Simulation summary

DFT (PBEsol) predicts that tetragonal Ag2BInS4 (I-4) has an elastic constant C13 of 68.97 GPa, an elastic constant C33 of 96.69 GPa, an elastic constant C44 of 20.43 GPa, a νH of 0.384, a longitudinal acoustic velocity (polycrystalline average) of 4.605 km/s and a transverse acoustic velocity vT in polycrystalline form of 1.998 km/s.